Computed values

Crystal	Space group	System	Theory	Result
Ca1 O6 Sr1 Ti2	Pmc2₁	gap: HSE06, wavelength: 589, thickness: 500	r²SCAN+rVV10	theoretical Kane parameter Ep for the transition across the lowest direct bandgap 0.08 eV
MgTeCl6	P-31c	-	r²SCAN+rVV10	volume 26.1 Å³/atom